CsBr<sub>2</sub>F (P4/mmm) by r²SCAN+rVV10 → CBM effective mass 0.43 m₀
AlInMnSe<sub>4</sub> (I-4) by r²SCAN+rVV10 → Weiss temperature θ<sub>W</sub> -36 K
WSnCu<sub>6</sub>Se<sub>8</sub> (F-43m), 119Sn Mössbauer spectrum by r2SCAN → Sn IS vs. CaSnO<sub>3</sub> or SnO<sub>2</sub> 1.85 mm/s, Sn quadrupole splitting 0.00 mm/s
Ta<sub>2</sub>AgF<sub>12</sub> (P-1) by r²SCAN+rVV10 → average Bader volume per Ag atom 14.9 Å3, average Bader volume per Ta atom 8.8 Å3, average Bader volume per F atom 14.7 Å3
VWAl (P3m1) by r2SCAN (remark: metallic, and in good metals electrons carry most of the heat) → electronic thermal conductivity from the Wiedemann–Franz law at room temperature 53 W/(m·K), B/G 2.11, v<sub>l</sub> 5.85 km/s, shear wave velocity 3.16 km/s, Debye sound velocity v<sub>D</sub> 3.52 km/s, θ<sub>Debye</sub> 428 K, minimum lattice thermal conductivity 1.1 W/(m·K)
Sn<sub>3</sub>PdLa (Cmmm) by r2SCAN → enthalpy of formation -0.7 eV per atom
C<sub>10</sub>H<sub>11</sub>NTe (P-1) by r²SCAN+rVV10 → hole effective mass m<sub>h</sub>* at 21° from the (100) normal 3.0 m₀, hole mass 8° off [011] 8.8 m₀, hole mass 22° off [11−1] 14 m₀
AuRbPSeS<sub>2</sub> (C2/m) by HSE06 → computed minimum direct energy gap 2.32 eV, computed E<sub>g</sub> (with SOC) 2.21 eV, computed minimum direct band gap with spin-orbit coupling 2.24 eV
distorted inverse spinel lithium copper vanadate by r2SCAN → hole eff. mass (c direction) 2.3 m₀, hole eff. mass (a direction) 3.2 m₀, effective mass of holes in the b direction 5.3 m₀
CsTl2CuCl5 (I422) by r²SCAN+U+rVV10 → energy above the ground-state hull 24 meV per atom, density ρ 5.05 g/cm³, formation enthalpy with spin-orbit coupling -1.244 eV per atom
ZnBeNaAs<sub>2</sub> (C2/m) by r2SCAN → magnitude of the Be quadrupole coupling constant 0.138 MHz, Be NQR frequency ν<sub>NQR</sub> (highest line) 0.073 MHz, electric field gradient V<sub>zz</sub> at Zn 2.31 ×10²¹ V/m², zinc electric field gradient (EFG) asymmetry parameter 0.84, magnitude of the Zn quadrupole coupling constant 6.80 MHz, Zn NQR frequency ν<sub>NQR</sub> (highest line) 1.85 MHz
SnPbLi<sub>2</sub>Br<sub>6</sub> (R3) by r²SCAN+rVV10 → electric field gradient V<sub>zz</sub> at Pb -2.72 ×10²¹ V/m², lead electric field gradient (EFG) asymmetry parameter 0.00, electric field gradient V<sub>zz</sub> at Sn -3.15 ×10²¹ V/m², tin electric field gradient (EFG) asymmetry parameter 0.00